DFT results

Compound; Case; Theory; Remark; Result
decomposition of surface-bound N2O to surface-bound N2 and O on Mo(110) with 1.7 coadsorbed C6H6 per nm²; 1.75 nm² cell; harmonic transition-state theory on rev-vdW-DF2; "this method missed its lab check on clean surfaces' barriers; an adsorbed state may be short-lived; it may split as it lands"; "log10 of the forward rate constant in s⁻¹ (200 °C) 12.9; log10 of the forward rate constant in s⁻¹ (300 °C) 13.0; log10 of the forward rate constant in s⁻¹ (400 °C) 13.0"
bare zinc-blende ZnS(110); etch step HCl(g) → Cl (on 1 Zn) + H (on 1 S), with the surface's Zn-S parted (HCl splitting its H-Cl bond, starting over Zn and S), 1.22 nm² cell; transition-state theory on r2SCAN+rVV10; "not checked against measurements; a lower path may exist"; "log10 of the rate of crossing the barrier in s⁻¹ (from the gas at 1 Torr, per free site, 25 °C) 2.8; log10 of the rate of crossing the barrier in s⁻¹ (from the gas at 1 Torr, per free site, 250 °C) 2.8; log10 of the rate of crossing the barrier in s⁻¹ (from the gas at 1 Torr, per free site, 600 °C) 2.9; log10 of the rate constant of crossing the barrier in s⁻¹ (from the adsorbed state, 25 °C) 3.2; log10 of the rate constant of crossing the barrier in s⁻¹ (from the adsorbed state, 250 °C) 7.4; log10 of the rate constant of crossing the barrier in s⁻¹ (from the adsorbed state, 600 °C) 9.6"
interstitial H near the interface of Al2O3 on In0.5Ga0.5As(110); 0.2 Å into the amorphous Al2O3 from interface 2, the lower (110) face of In0.5Ga0.5As against Al2O3, bonded to 1 As at charge +1, bonded to 1 Al + 1 Ga at charge -1, Fermi level at the VBM of In0.5Ga0.5As, against H2 molecules; HSE06 hybrid DFT; "one site in one model; the H stays a proton, with its electrons on the stack's own atoms; not checked against measurements"; formation energy (charge 0) 0.77 eV
W substituting for Si at the Σ5 (310)[001] symmetric tilt grain boundary in fluorite CoSi2; substituting for Si 0.2 Å from the boundary plane, one solute atom per 0.89 nm²; r2SCAN meta-GGA; not checked against measurements; segregation energy from a substitutional site in bulk CoSi2 (negative if bound) -0.40 eV